ωB97M-V//ωB97X-D3(BJ) predicts that gaseous Mo(PhEt)(CO)3 (name: tricarbonyl(ethylbenzene)molybdenum) has a C 2p share of the extra electron's orbital in the relaxed anion of 80 %, a Mo 4d share of the extra electron's orbital in the relaxed anion of 9 %, a share of the extra electron's orbital in the relaxed anion that lies outside the free atoms' occupied shells of 5 % and a root-mean-square radius of the extra electron's orbital in the relaxed anion of 2.2 Å. ωB97M-V//ωB97X-D3(BJ) predicts that gaseous AlMe2(O2CH) (name: (formato)dimethylaluminium) (remark: the ion is at best metastable) has a C 2p share of the extra electron's orbital in the relaxed anion of 52 %, a O 2p share of the extra electron's orbital in the relaxed anion of 32 %, a C 2s share of the extra electron's orbital in the relaxed anion of 6 % and a root-mean-square radius of the extra electron's orbital in the relaxed anion of 1.6 Å. ωB97M-V//ωB97X-D3(BJ) gives gaseous CH2F (name: fluoromethyl radical) a C 2p share of the extra electron's orbital in the relaxed anion of 73 %, a C 2s share of the extra electron's orbital in the relaxed anion of 13 %, a F 2p share of the extra electron's orbital in the relaxed anion of 9 % and a root-mean-square radius of the extra electron's orbital in the relaxed anion of 1.4 Å. ωB97M-V//ωB97X-D3(BJ) predicts that gaseous Sn(allyl)Me3 (name: (allyl)trimethyltin) (remark: the ion is at best metastable) has a C 2p share of the extra electron's orbital in the relaxed anion of 35 %, a Sn 5p share of the extra electron's orbital in the relaxed anion of 31 %, a Sn 5s share of the extra electron's orbital in the relaxed anion of 16 %, a C 2s share of the extra electron's orbital in the relaxed anion of 7 %, a share of the extra electron's orbital in the relaxed anion that lies outside the free atoms' occupied shells of 8 % and a root-mean-square radius of the extra electron's orbital in the relaxed anion of 2.8 Å.